First-principles data

Hf$_5$Pb$_3$B (P6$_3$/mcm, hexagonal)
functional: DFT (r2SCAN)
bulk modulus B: 112 GPa

Hg3Cd8OsTe12 (P1)
functional: r2SCAN+rVV10
bulk modulus B: 43 GPa

ScZrP (Pnma, orthorhombic)
functional: DFT (r2SCAN)
bulk modulus B: 122 GPa

LaRh$_3$ (Pm$\bar{3}$m, cubic)
functional: DFT (r2SCAN)
bulk modulus B: 150 GPa

CuAuGa$_2$O$_4$ (P$\bar{6}$m2, hexagonal)
functional: DFT (r2SCAN)
bulk modulus B: 177 GPa

ScMn6Sn6 (P6/mmm)
functional: DFT (r2SCAN)
bulk modulus B: 65 GPa

Ra$_4$CoO$_6$ (R$\bar{3}$c, rhombohedral)
functional: DFT (r2SCAN)
bulk modulus B: 74 GPa

AgHg$_2$InTe$_4$ (I$\bar{4}$2m, tetragonal)
functional: DFT-PBEsol
bulk modulus B: 43 GPa

BaB2S3O13 (Pnma)
functional: DFT (r2SCAN)
bulk modulus B: 36 GPa

Li$_4$Ni$_3$Fe$_3$W$_2$O$_{16}$ (Cm, monoclinic)
functional: r2SCAN+U
bulk modulus B: 130 GPa

Dy$_3$Sb$_2$Se (Immm, orthorhombic)
functional: r2SCAN+rVV10
bulk modulus B: 74 GPa

Cd24Zn7RuO32 (Cm)
functional: DFT (r2SCAN)
bulk modulus B: 115 GPa